Computed values

## orthorhombic Mo2 O6 Si1 in Pbcn, No. 60, no spin
r²SCAN results
volume: 9.7 Å3/atom